Computed values

| crystal | space group | system | theory | remark | result |
|---|---|---|---|---|---|
| wurtzite GaN | P63mc | P on N's site next to P on N's site, in its lowest form at each charge | DD-r2SCAN | not checked against measurements | relaxation volume (charge +2, Fermi level at the valence band top) 26.7 Å³; relaxation volume (charge +2, Fermi level at the conduction band bottom) 38.7 Å³; slope of the formation energy with tensile biaxial strain in the (001) plane (charge +2, Fermi level at the valence band top) -429 meV/%; slope of the formation energy with tensile strain under uniaxial stress along [100] (charge +2, Fermi level at the valence band top, minimum over orientations) -232 meV/%; slope of the formation energy with tensile strain under uniaxial stress along [100] (charge +2, Fermi level at the valence band top, maximum over orientations) 30 meV/% |
| HfO2 | Pca21 | F on O's site next to interstitial H, in its lowest form at each charge | HSE | not checked against measurements | relaxation volume (charge 0) 2.8 Å³; slope of the formation energy with tensile biaxial strain in the (001) plane (charge 0) -17 meV/%; slope of the formation energy with tensile strain under uniaxial stress along [100] (charge 0) 8 meV/% |
| α-quartz O2Si | - | Ir interstitial (Ir_{i}), lowest formation energy configuration for each q | r²SCAN | not checked against measurements | relaxation volume (charge +2, Fermi level at the valence band top) 11.5 Å³; relaxation volume (charge +2, Fermi level at the conduction band bottom) 41.3 Å³ |
| InGaZnO4 | P2/m | Li on Zn's site next to Sn on Ga's site, with its cations ordered, in its lowest form at each charge | HSEsol | not checked against measurements | relaxation volume (charge +1, Fermi level at the valence band top) 7.9 Å³; relaxation volume (charge +1, Fermi level at the conduction band bottom) 11.6 Å³ |